DFT results

## CuCrS2 (R3m), neutral Cu vacancy, 28-atom cell
LDA results
M_tot per cell: 20.01 μ_B
largest local spin magnetic moment μ_spin: 2.786 μ_B

## SnGeSiN4 (Pm)
rSCAN results
calculated max. energy gap near E_F: 2.087 eV
calculated E_LUMO − E_HOMO: 2.087 eV

## TlSbTe2 (R-3m), (11-20) face, 11.2 Å film
HSE06 results
ionization potential: 4.58 eV

## In3GaSe3S (Cm), sheet, 2 layers
r²SCAN+D3(BJ) results
nearest-neighbor distance averaged over all atoms: 2.536 Å
thickness t measured between outermost atomic centres: 13.69 Å
mean interlayer d-spacing: 8.349 Å

## chalcopyrite LiInTe2 (I-42d), neutral Te-on-In antisite, 32-atom cell
PBEsol results
remark: doubtful: the moment doesn't fit the electron count, so bands are partly filled on this k-mesh
M_tot per cell: 0.776 μ_B
largest local spin magnetic moment μ_spin: 0.258 μ_B

## MgZnGeO4 (Imma)
rigid-ion Morse (force field) results
shear modulus (VRH average): 87.95 GPa
Young's modulus E in the Hill approximation: 226.3 GPa
highest Gamma-point phonon wavenumber of the calculated cell: 883.5 cm-1
Poisson's ratio from the Hill-averaged bulk and shear moduli: 0.286
longitudinal sound speed in the polycrystalline material: 7.473 km s⁻¹
aggregate shear-wave velocity V_S: 4.089 km s⁻¹

## Li2Mg3As2Se (P4/mmm), neutral v_Mg (6-fold site), 32-atom cell
PBEsol results
electronic DOS in a window of about ±0.4 eV centered on the Fermi energy: 0.356 states/eV per atom

## Co4Cu7Si (P-43m)
MACE-MPA-0 (machine-learned potential) results
ΔH_f: 0.52 eV per atom

## Ba4Al2TaNbO12 (I4/mmm)
PBE results
ΔH_f: -2.91 eV per atom

## PtPdSi (F-43m), Fe substituting for Pd, 1 in 8
MACE-MPA-0 (machine-learned potential) results
ΔE_sub: 0.97 eV

## Sb2Te3 (Pnma)
MACE-MPA-0+D3(BJ) (machine-learned potential) results
lowest ω_opt(Γ) (< 0 if imaginary): 10.79 cm-1

## Ge3SSeTe (P3m1)
rev-vdW-DF2 results
V/N: 23.6 Å³ per atom

## Sb4SeS3I4 (Pm)
PET-MAD-S 1.6+D3(BJ) (machine-learned potential) results
V/N: 30.5 Å³ per atom

## HInO2 (Pmn21), (100) surface, 5.0 Å film
PBE results
EA: 4.73 eV

## famatinite Cu3SbS4
rev-vdW-DF2 results
electronic DOS in a window of about ±0.4 eV centered on the Fermi energy: 0.299 states/eV per atom

## BaPbHfZrO6 (Pmmm)
PBE0 results
calculated bandgap: 5.37 eV

## CoAg2Cu (C2/m)
PW91 results
electronic DOS in a window of about ±0.2 eV centered on the Fermi energy: 0.892 states/eV per atom
mean Fermi velocity ⟨v_F⟩: 2.901 10⁵ m/s
spin polarization around the Fermi energy: -69.24 %
largest local spin magnetic moment μ_spin: 1.698 μ_B

## TiTaAl4 (Amm2), (010) face, 3.9 Å film
optB88-vdW results
workfunction: 4.41 eV

## 3R-WS2 (R3m), sheet, 2 layers
PBE+D3(BJ) results
cleavage energy E_cl: 0.57 J m⁻²

## W2Mo5 (C2/m)
MACE-MPA-0 (machine-learned potential) results
remark: without LO-TO splitting
top zone-centre optical mode: 249 cm-1

## WGe2 (I4/mmm)
rVV10 results
electronic DOS in a window of about ±0.2 eV centered on the Fermi energy: 0.275 states/eV per atom
mean Fermi velocity ⟨v_F⟩: 4.523 10⁵ m/s

## SnNbVS6 (Cm), neutral Va_S (next to 2 Sn and 1 V), 27-atom cell
PBE+D3(BJ) results
electronic DOS in a window of about ±0.4 eV centered on the Fermi energy: 0.454 states/eV per atom
spin polarization around the Fermi energy: 4.58 %
M_tot per cell: 1.23 μ_B
largest local spin magnetic moment μ_spin: 0.741 μ_B

## Zr2Ni (I4/mcm), (101) surface, 10.0 Å film
PBEsol results
electronic DOS in a window of about ±0.2 eV centered on the Fermi energy: 1.147 states/eV per atom

## Cd2ZnS2Se (P3m1), Ga_Zn, 1 in 4
PBE results
ΔE_sub: 0.85 eV